Computed values

formula, space group, case, method, remark, result, experiment
monoclinic Co2 Ni4 Pt3, C2/m, -, DFT (r2SCAN), -, mean distance from Ni to its 12 nearest neighbours 2.592 Å; mean distance from Co to its 12 nearest neighbours 2.588 Å, -
rhombohedral ordered Cd0.5Zn0.5O, R3m, -, DFT (r2SCAN), -, lowest optical phonon at the zone centre (negative if imaginary) 26.96 cm⁻¹; lattice thermal conductivity across the c axis at 300 K 8.281 W/(m K), -
hexagonal Si1 Ti2, P6_3/mmc, -, HISS, -, volume 14.6 Å³/atom, -
YCuOTe, P4/nmm, -, DFT (PBEsol), -, electron effective mass 1.15 m_e, -
Cd5STe4, I-4, +1.12% shear strain between [001] and [110], r2SCAN+SOC, -, computed smallest direct gap 0.923 eV, -
orthorhombic Au5 Pd1, Cmmm, -, SevenNet-l3i5 (machine-learned potential), without LO-TO splitting, highest zone-center phonon 132 cm-1, -
cubic Ag, Fm-3m, +1.6% uniaxial strain along [111], EAM (force field), -, "energy relative to the unstrained cell 1.911 meV/atom; uniaxial stress, positive in tension 2.220 GPa", -
Ba2NiTeO6, Fm-3m, -, hybrid DFT (HSE06), not the ground state, formation energy -2.02 eV/atom, -
tetragonal Ni2 Pt1 Si1, I4/mcm, -, hybrid DFT (HSE06), -, computed band gap 0.00 eV, -
orthorhombic Co1 Mn1 Pt1, Imm2, -, DFT (PBEsol), doubtful, density of states within about 0.2 eV of the Fermi level 1.226 states/eV per atom; mean Fermi velocity 2.885 10⁵ m/s; spin polarisation near the Fermi level 37.95 %; shear modulus (Hill average) 128.3 GPa; Young's modulus (Hill average) 313.5 GPa; largest spin moment on one atom 2.225 μB, -
HfZrTi2Ta4Ge4, Amm2, at 16 GPa, PET-OMat-S (machine-learned potential), -, volume 16.4 Å³/atom, -
trigonal Hf1 Ir2 Sc2, P-3m1, -, DFT (PBEsol), -, "resistivity times mean free path, ρλ (in the basal plane) 14.61 10⁻¹⁶ Ω m²; resistivity times mean free path, ρλ (along c) 11.93 10⁻¹⁶ Ω m²; Poisson's ratio (Hill average) 0.326; longitudinal speed of sound in a polycrystal 4.443 km/s; transverse speed of sound in a polycrystal 2.257 km/s; elastic Debye temperature 280.7 K", -
orthorhombic Mg1 Se3 Sr2, Immm, on the lattice of Ca2MgSe3, DFT (r2SCAN), -, median energy of the optical transitions 6.647 eV, -
trigonal C2 Si1 Zr1, P3m1, -, GLLB-SC, doubtful, electron effective mass 0.32 m_e, -
In4AlSb5, Imm2, -, hybrid DFT (HSE06), -, computed band gap 0.63 eV, -
chalcopyrite AgGaSe2, I-42d, -, HISS, -, computed smallest direct gap 1.829 eV, "band gap = 1.74 eV (chalcopyrite, direct)"
tetragonal As1 Ge1 Mo1, P4/nmm, -, DFT (PBEsol), -, lowest optical phonon at the zone centre (negative if imaginary) 122.4 cm⁻¹, -
Zr2BiSb, R3m, -2.25% uniaxial strain along [0001], AM05, -, density of states within about 0.2 eV of the Fermi level 0.304 states/eV per atom; mean Fermi velocity 2.935 10⁵ m/s, -
hexagonal Au2 B1, P6_3/mmc, on the lattice of Pt2B, DFT (PBEsol), -, computed band gap 0.00 eV, -
tetragonal Al3 Ca1 Os2, P4/mmm, -, SevenNet-0 (machine-learned potential), -, lowest optical phonon at the zone centre (negative if imaginary) 58.04 cm⁻¹, -
Mg4Hg2Te5S, P1, -, DFT (PBEsol), -, volume 31.8 Å³/atom, -
trigonal Be3 Se1 Te5 Zn3, P3m1, -, PET-MAD-S 1.6 (machine-learned potential), -, elastic constant C44 26.70 GPa; Poisson's ratio (Hill average) 0.252; longitudinal speed of sound in a polycrystal 4.218 km/s; transverse speed of sound in a polycrystal 2.430 km/s; elastic Debye temperature 275.9 K, -
SnVGe2, Pmc21, -, hybrid DFT (HSE06), -, lowest optical phonon at the zone centre (negative if imaginary) -105.8 cm⁻¹, -
ZnTiF6, R-3, -, hybrid DFT (HSE06), -, computed band gap 6.85 eV, -
cubic Ta3 W5, Im-3m, -, PET-OMat-S (machine-learned potential), -, volume 16.8 Å³/atom, -
Hf2ZrTi3N6, C2/m, "+1.6% uniaxial strain along [100], other dimensions held", DFT (r2SCAN), -, lowest optical phonon at the zone centre (negative if imaginary) 58.11 cm⁻¹, -
tetragonal In1 Sc2 Zr1, P4/mmm, "+2% biaxial strain in the (001) plane, other dimensions held", hybrid DFT (HSE06), -, lowest optical phonon at the zone centre (negative if imaginary) 106.6 cm⁻¹, -
rhombohedral As4 In7 P1 Sb2, R3m, -, DFT (PBEsol), -, lowest optical phonon at the zone centre (negative if imaginary) 21.48 cm⁻¹; mean lattice thermal conductivity at 300 K 8.356 W/(m K); lattice thermal conductivity across the c axis at 300 K 9.020 W/(m K); mean lattice thermal conductivity at 300 K with a single isotope of each element 8.379 W/(m K), -
rhombohedral As1 La2 Te1, R3m, -, SevenNet-0 (machine-learned potential), -, bulk modulus 50 GPa, -
Cs2PuBr5Cl, Cm, -, PBEsol+U, -, largest spin moment on one atom 4.112 μB, -
BeZn3Se2Te2, Pmm2, at 4.5 GPa, DFT (r2SCAN), -, lowest optical phonon at the zone centre (negative if imaginary) 46.47 cm⁻¹; mean electronic relative permittivity 6.962; long-wavelength refractive index (mean over directions) 2.639, -
tetragonal Ga1 Ru2 Sc3, P4/mmm, -, DFT (PBEsol), without LO-TO splitting, highest zone-center phonon 316 cm-1, -